Simulation summary

1. D022 Ni3V: DFT (PBEsol) formation energy -0.3 eV per atom
2. monoclinic GeHfN2O (Cm): DFT (PBE) formation energy -1.2 eV per atom
3. orthorhombic nickel monogermanide (Pnma): PET-OMat-S (machine-learned potential) formation energy -0.3 eV per atom
4. rhombohedral CdGe3S4 (R3m): DFT (r2SCAN) (remark: doubtful: it includes the strain energy of another functional's geometry) formation energy -0.3 eV per atom
5. rhombohedral TiZr3HfN5 (R3m): DFT (r2SCAN) formation energy -1.9 eV per atom
6. monoclinic W2NbS3Se3 (Cm), 2D form, 1L: PBE+D3(BJ) formation energy -0.7 eV per atom
7. IrPtO4 (Cmmm): DFT (PBE) formation energy -0.6 eV per atom
8. orthorhombic WVN2 (Imm2): r2SCAN+SOC (remark: doubtful: it includes the strain energy of another functional's geometry) formation energy -0.8 eV per atom
9. IrPd2NiGe2 (P21/m): DFT (PBE) formation energy -0.4 eV per atom
10. GaAl4Sb5 (Imm2): DFT (r2SCAN) formation energy -0.2 eV per atom
11. monoclinic Al5In2PAs6 (Cm): DFT (PBE) formation energy -0.4 eV per atom
12. Hf2ZrNbO8 (C222): SevenNet-l3i5 (machine-learned potential) formation energy -3.2 eV per atom
13. monoclinic AlB3N2AsP (Cm): PET-OMat-S (machine-learned potential) formation energy -0.1 eV per atom
14. orthorhombic-I hafnium(IV) oxide (Pbca): DFT (PBE) (remark: doubtful: it includes the strain energy of another functional's geometry) formation energy -3.6 eV per atom; vs measured: HfO2 (phase not stated): formation enthalpy -271.5 kcal/mol, or -3.924 eV/atom (298 K)
15. ZnInAl3 (P-1): DFT (PBEsol) formation energy 0.1 eV per atom
16. anti-NiAs-type rhodium monoboride: DFT (PBE) (remark: doubtful: it includes the strain energy of another functional's geometry) formation energy -0.4 eV per atom